First-principles data

Crystal	Symmetry	Theory	DOS within ~0.2 eV of EF [states/eV per atom]	Mean magnitude of the group velocity on the Fermi surface [10⁵ m/s]
PbZrNBi	P3m1	rSCAN	0.391	8.789